compound  system  method  longest Ru-O bond length within the adsorbate [Å]  longest C-O bond length within the adsorbate [Å]
Ru(acac)3 on the Al/Ru-terminated RuAl(110) surface  acac: acetylacetonate  rev-vdW-DF2  2.10  1.42